Simulation summary

one Kr atom on free-standing graphene with a six-atom hole (one ring) whose 6 rim atoms each carry one H, at the transition state for passing through
functional: r²SCAN+rVV10
widening of the opening (mean in-plane move of the nearest atoms away from the guest): 0.16 Å